First-principles data

[HSE06 on r2SCAN+rVV10 geometries] polar orthorhombic (Pca21) ZrO2 with La on 6.25% of the cation sites and Mo on 3.12% of the cation sites, stress-free, one quasi-random Zr29La2MoO64 cell, uniform polarization reversal through the tetragonal structure (remark: not checked against measurements): ferroelectric switching barrier = 16.4 meV per formula unit
[HSE06 on r2SCAN geometries] hexagonal SiC [P63mc], O interstitial at the C-core 90° basal Shockley partial dislocation, 4H polytype, Burgers vector 1/3⟨1-100⟩, line along ⟨11-20⟩, glide plane (0001), core structure: glide set, with the single-period reconstruction, one defect per 12.3 Å of line (remark: the same calculation in r2SCAN missed its lab check in Si; the core shifts or is rebuilt, so it depends on the defects' spacing): defect–dislocation binding energy at E_F = E_V + 0.51 eV, positive for attraction = 7.04 eV, defect–dislocation binding energy at E_F = E_V + 2.61 eV, positive for attraction = 4.19 eV
[r2SCAN meta-GGA] O vacancy with 2 N in place of 2 O beside it near the interface of amorphous Al2O3 on amorphous SiO2, in the amorphous Al2O3, 1.2 Å away from interface 1 (remark: one site in one model; the glass itself may hold the carrier; includes a wider rearrangement of the stack; the same calculation in HSE06 missed its lab check): (+1/0) charge transition level above the VBM of amorphous Al2O3 = 0.88 eV
[r2SCAN-D4//ωB97X-D3(BJ)] gas-phase addition WO2Cl2 + SiCl(CH3)3 → WO(Si(CH3)3(O))Cl3 (remark: not checked against measurements): activation enthalpy at 298 K relative to the separated reactants on the singlet surface = 58.0 kJ/mol
[rev-vdW-DF2//r2SCAN+rVV10] CoO(100) at zero adsorbate coverage, reaction Co(acnac)2* + 2 H* (on O) → Co vacancy holding 2 H + Co(acnac)2(g) (acnac = 4-iminopent-2-en-2-olate) at a top Co atom (originally bonded to 5 O), simulation cell with a 1.42 nm² cross-section parallel to the surface (remark: not checked against measurements; a structure isn't fully relaxed; another spin state is close in energy; its electronic state is in doubt): etch product desorption energy = 1.39 eV
[rev-vdW-DF2] β-Si3N4(10-10) functionalized with NH2 at 4.5/nm² and NH at 4.5/nm², band of the Si-N stretch of NH2 bonded to Si (mixed with the motion of the slab's own bonds; 6 modes per cell) at the reacting site before the step N-H* + HfCl4 → N-HfCl3* + HCl, cell covering 1.3 square nanometres (remark: such values missed their lab check in r2SCAN+rVV10): ω_harm (intensity-weighted mean) = 839 cm-1
[r2SCAN with semicore states] amorphous indium gallium zinc oxide with an atomic ratio of In:Ga:Zn = 3:2:1, O atom (bonded to 2 In, 1 Ga and 1 Zn at 1.99 to 2.30 Å), melt-quench model no. 3, without defects (remark: such values missed their lab check; a learned potential made the glass): NQCC C_Q for ¹⁷O = 2.55 MHz
[r2SCAN+rVV10] BPSG dielectric containing three boron and two phosphorus atoms per 14 silicon atoms (represented by Si28B6P4O75), reaction P-O + HBr → P-Br + H-O of one molecule with one P-O bond, at a representative 1.56 Å P–O bond, attacked P coordinated by 4 O, leaving O by 1 P and 1 Si, P–O–Si angle 143° (remark: the glass is a bond-switching model; rough, as the saddle's unstable mode wasn't resolved; includes a lasting rearrangement of the glass): zero-point energy (ZPE) contribution to the transition state energy, referenced to the isolated molecule and the empty glass = 0.11 eV
[DFT (PBEsol)] otherwise H-covered Si(001)-2×1, band of the Ge-H stretch of GeH bonded to three Si (one mode per cell) at the reacting site before the step Br* + H* → HBr(g) (at neighbouring atoms of two dimers in one row (Ge-Br and Ge-H)), 2.4 nm² cell (remark: not checked against measurements; rough, from few k-points): I_IR per cell (in-plane, x + y) = 30 km/mol
[RPBE] Mg diffusion in bulk Al (remark: the same calculation in r2SCAN missed its lab check): Arrhenius activation energy for diffusion, including any point-defect formation term = 1.18 eV
[r2SCAN on HSE06 geometries] monoclinic Ga2O3, Li–vacancy defect pair (Li_Ga–V_O), charge +2, spin 1, on the Ga site with 4 O at a mean 1.84 Å and the O site with 3 Ga at a mean 1.91 Å, about Cs symmetry, nucleus: Ga with 4 O at 1.83 to 1.89 Å, 1.89 Å from the atom with the most spin, mean of 2 alike: nuclear quadrupole coupling constant (NQCC) of gallium-69 = 22.3 MHz, ∫(ρ↑ − ρ↓) dV over the atom's Voronoi cell = -0.007 electrons
[r2SCAN meta-GGA] rhombohedral LaAlO3 [R-3c], Mg on Al's site next to interstitial H, in its lowest form at each charge (remark: rough, as the host's stress is far from linear; not checked against measurements): relaxation volume ΔV_rel of the 0 charge state = 9.9 Å^3, biaxial strain coefficient of the formation energy, (001) plane, tensile strain positive, charge state q = 0 = -231 meV/%, rate of change of the formation energy with uniaxial-stress tensile strain along [100], q = 0, lowest value over orientations = -78 meV/%, maximum ∂E_form/∂ε over orientations, uniaxial tension along [100] with lateral relaxation, charge state 0 = 0 meV/%
[optB88-vdW//rev-vdW-DF2] H2* on NH-precovered Mo(110), 12.5 NH nm⁻², 1.12 nm² of surface per periodic cell (remark: the same calculation in rev-vdW-DF2 missed its lab check on clean surfaces; it may split as it lands; it binds differently on the clean surface): change in adsorption energy relative to the clean surface (positive = weaker binding) = 0.23 eV
[r2SCAN molecular dynamics] a-SiO2 surface at a free OH coverage of 1.4 per nm², one impact of a neutral 50 eV Ar atom, incident 30° off normal, on a line 1.65 Å from O 0.6 Å below the top and 1.90 Å from Si 1.2 Å below the top, slab at 0 K, depth measured down from the highest host atom, negative above it (remark: one trajectory, not a mean; a learned potential made the glass): instantaneous projectile kinetic energy (t = 348.5 fs) = 1.66 eV
[rev-vdW-DF2] Si3H8* ⟶ SiH3SiH2SiH2* + H* on a 10.1 nm⁻² F-precovered, Si-terminated RhSi(011) surface (MnP type, b < a < c), 1.58 nm² of surface per periodic cell (remark: this method missed its lab check on clean surfaces' barriers; the layer has a lower arrangement that the search missed; the surface itself rearranges; counts from the reactant's rearranged layer; may include a further rebuilding of the surface; a lower path, on which other bonds change too, may exist; the barrier may be too low, as DFT didn't follow the whole path; the clean surface was searched harder than the layer; DFT didn't follow the whole path; it binds differently on the clean surface): change in apparent activation energy relative to the clean surface, both measured from the gas phase = 0.31 eV
[PBEsol on HSE06 geometries] ordered Hf0.5Zr0.5O2 [Pc], La–Si defect pair (La_Hf–Si_Hf), polar orthorhombic phase, Hf and Zr in alternate (001) planes, charge 0, spin 1/2, about C1 symmetry, nucleus: Zr with 7 O at 2.05 to 2.26 Å, 2.26 Å from the atom with the most spin (remark: a lower, rearranged state exists): quadrupole interaction constant eQV_zz/h for zirconium-91 = -42.1 MHz, ∫(ρ↑ − ρ↓) dV over the atom's Voronoi cell = -0.008 electrons
[r2SCAN+rVV10//rev-vdW-DF2] the reaction CH3CH2I* → CH3CHI* + H* on Ru(0001) precovered with 2.9 CH2CHCH2 per nm², 1.02 nm² cell (remark: not checked against measurements; an adsorbed state may be short-lived): surface reaction energy ΔE, each adsorbate in its own cell = 0.07 eV
[DD-PBE0 on HSE06 geometries] α-GaN, Mn–N defect pair (Mn_Ga–N_i), charge 0, spin 5/2, about C1 symmetry, nucleus: Ga with 4 N at 1.93 to 1.96 Å, 3.1 Å from the atom with the most spin (remark: a state with opposed spins is lower; not HSE06's ground state): nuclear quadrupole coupling constant (NQCC) of gallium-69 = 6.38 MHz, ∫(ρ↑ − ρ↓) dV over the atom's Voronoi cell = 0.007 electrons
[r2SCAN + T-matrix and Boltzmann transport] zinc-blende BAs, Ni on the B site (Ni_B), charge state +1, free-carrier scattering neglected, defect concentration 1 × 10²⁰ cm⁻³ (remark: this method missed its lab check on dopants that give free carriers; rough, as its electronic state depends on the k-points): average phonon-defect scattering rate at 1.5 THz due to the mass difference only = 0.10 ns⁻¹, average phonon-defect scattering rate at 2 THz due to the mass difference only = 0.36 ns⁻¹, average phonon-defect scattering rate at 3 THz due to the mass difference only = 2.8 ns⁻¹, average phonon-defect scattering rate at 4 THz due to the mass difference only = 20 ns⁻¹, average phonon-defect scattering rate at 6 THz due to the mass difference only = 18 ns⁻¹, average phonon-defect scattering rate at 8 THz due to the mass difference only = 8.5 ns⁻¹
[ωB97X-D3(BJ)] gaseous Co(MeCp)(chd), name: (1,3-cyclohexadiene)(methylcyclopentadienyl)cobalt: shortest central atom–ligand distance d(Co–C) = 1.961 angstrom, longest centre–ligand distance r_max(Co–C) = 2.098 angstrom, MeCp-Co-chd angle = 176 degrees
[r2SCAN meta-GGA] ZnS in the cubic F-43m structure with 3.12% of the Zn atoms replaced by Ga (8.0×10²⁰ cm⁻³), periodically repeated neutral dopants, lattice constants fixed at the undoped r2SCAN values, no SOC (remark: not checked against measurements; its carriers are neither clearly free nor bound): mean energy of the minority-spin Ga s level in the conduction band (above the valence band edge) = 3.12 eV, bottom of the minority-spin Ga s level in the conduction band (above the valence band edge) = 3.02 eV, top of the minority-spin Ga s level in the conduction band (above the valence band edge) = 3.17 eV, filling of the minority-spin Ga s level in the conduction band = 0.0 %, share on Ga of the minority-spin Ga s level in the conduction band = 38 %
[ωB97X-D3(BJ)] gas-phase ligand exchange between TiH3F and AlH3 to form TiH4 and AlH2F: interatomic distance R(Ti-H) of the newly created bond in the first product = 1.69 angstrom, Ti–H Mayer bond order in the first product (new bond) = 0.97, q_Hirshfeld(Ti) in product 1 = 0.57 e, Al-F distance (new bond, second product) = 1.66 angstrom, BO_Mayer(Al–F) of the new bond in product 2 = 1.08, Hirshfeld charge at the Al center of the second product = 0.61 e
[G0W0@ωB97X-D3(BJ)//ωB97X-D3(BJ)] gaseous NiH, name: nickel monohydride (remark: not checked against measurements): electron binding energy of occupied level 1, numbered downward from the highest with degenerate levels taken together = 7.9 eV, electron binding energy of occupied level 2, numbered downward from the highest with degenerate levels taken together = 8.7 eV, electron binding energy of occupied level 3, numbered downward from the highest with degenerate levels taken together = 9.4 eV, electron binding energy of occupied level 4, numbered downward from the highest with degenerate levels taken together = 10.3 eV, electron binding energy of occupied level 5, numbered downward from the highest with degenerate levels taken together = 11.0 eV, electron binding energy of occupied level 6, numbered downward from the highest with degenerate levels taken together = 11.0 eV
[PBEsol on HSE06 geometries] wurtzite AlN [P63mc], Mg on Al's site next to Mg on Al's site, charge +1, spin 3/2, about C1 symmetry, nucleus: Al with 4 N at 1.86 to 1.91 Å, 3.74 Å from the atom with the most spin (remark: not a gapped ground state in this method; the isotropic part lacks core polarization): a_iso(²⁷Al) = -5.98 MHz, b(²⁷Al) = (A_∥ − A_iso)/2 = 0.37 MHz
[LAK on r2SCAN geometries] amorphous indium-zinc oxide (1:5 In:Zn), O atom (bonded to 4 Zn; 2.55 Å from the defect) at an O vacancy with one H 2.7 Å away (charge -1; as H on metal; the missing O was bonded to 4 Zn; the metals nearest to the vacant site are Zn at 1.6 Å, Zn at 1.7 Å, Zn at 1.7 Å, Zn at 2.8 Å and Zn at 3.1 Å) (remark: such values missed their lab check; a learned potential made the glass; metals trap two of the electrons, and in HSE06 such forms are almost never as stable as charge +1): NQCC C_Q for ¹⁷O = 2.28 MHz
[HSE06 on r2SCAN geometries] heavily yttrium-doped AlN (P63mc, 2.78% of the aluminum replaced, 1.3×10²¹ dopant atoms/cm³), periodically repeated neutral dopants, lattice constants fixed at the undoped r2SCAN values, no SOC (remark: not checked against measurements): Y d second-lowest conduction-band level, mean energy relative to the valence band maximum = 6.89 eV, lower edge of the second-lowest Y d resonance in the conduction band relative to the valence band maximum = 6.89 eV, highest energy of the second Y d-like level from the bottom in the conduction band above the top of the valence band = 6.89 eV, occupation of the second-lowest conduction-band Y d level = 0.0 %, Y site projection of the second Y d-derived level from the bottom of those in the conduction band = 48 %
[DD-RSH-CAM] rhombohedral Pb2ZrTiO6 [R3m], Fe on the Ti site (Fe_Ti): d_min(Fe–O), q = +1 = 1.95 angstrom, Fe displacement from the ideal lattice site, charge state +1 = 0.25 angstrom, d_min(Fe–O), q = 0 = 1.97 angstrom, Fe displacement from the ideal lattice site, charge state 0 = 0.19 angstrom, d_min(Fe–O), q = -1 = 1.96 angstrom, Fe displacement from the ideal lattice site, charge state -1 = 0.05 angstrom
[HSE06 hybrid DFT] zinc-blende GaP, Mg–O defect pair (Mg_Ga–O_P), most favourable atomic arrangement for each defect charge (remark: not checked against measurements): relaxation volume ΔV_rel of the -1 charge state, Fermi energy at the valence band edge = -7.8 Å^3, relaxation volume (charge state -1, electron reservoir at the CBM) = -4.6 Å^3, lowest (most negative or least positive) strain derivative of the formation energy among defect orientations, (001) biaxial tension, charge state -1, Fermi level at the valence band maximum = 25 meV/%, max. slope of formation energy vs. (001) biaxial tensile strain across orientational variants of the defect, q = -1, E_F = VBM = 96 meV/%, strain derivative of the defect formation energy for uniaxial stress along [110] (tensile strain positive), charge state -1, E_F at the VBM, minimum over defect orientations = -25 meV/%, max ∂E_form/∂ε for [110] uniaxial stress, tension positive, maximum taken over orientations, charge state q = -1, ε_F = VBM = 75 meV/%
[DFT (PBEsol)] cubic Rh [Fm-3m], H adatom on the (111) surface, vicinal (332) face without reconstruction, 12.3 Å terraces separated by close-packed B ledges (triangular microfacets), one H per 8.0 Å of ledge, occupying an fcc hollow at the centre of the terrace and bonding to 3 terrace Rh (remark: converged only to about 0.04 eV): work function change relative to the clean surface = 0.01 eV
[DFT-LDA] polar orthorhombic HfO2 (No. 29) with La on 6.25% of cation sites, filling adjacent cation planes perpendicular to the b axis one after another, and compensating vacancies on 1.56% of O sites, zero stress, Hf30La2O63 supercell, single domain, axis 1 ∥ long axis, axis 3 ∥ P (fluorite reference) (remark: not checked against measurements): piezoelectric coefficient e33 = -1.84 C m⁻², piezoelectric coefficient e31 = -1.53 C m⁻², piezoelectric coefficient e32 = -1.42 C m⁻², piezoelectric coefficient e15 = -0.26 C m⁻², piezoelectric coefficient e24 = 0.68 C m⁻²
[ωB97M-V//r2SCAN+rVV10] (100) facet of LiF, ligand transfer F* + AlCl3 → Cl* + AlFCl2, which hands Cl to a top Li atom (originally bonded to 5 F), simulation cell with a 1.18 nm² cross-section parallel to the surface (remark: r2SCAN+rVV10 missed its lab check on barriers; a higher saddle may lie on the way; a lower path may exist): activation energy E_a, referenced to the adsorbed state = 0.91 eV, transition-state energy relative to the separated reactants = -0.91 eV, E_TS − E_products(ads) = 0.81 eV, largest cumulative energy rise from any state to a later one on the reaction and desorption pathway = 1.85 eV
[HSE06 on r2SCAN+rVV10 geometries] wurtzite ZnO with 1 Be for Zn in 16 formula units, stress-free, space group Pm (remark: not checked against measurements; the wurtzite cell's phonons weren't tested): calculated energy band gap = 2.74 eV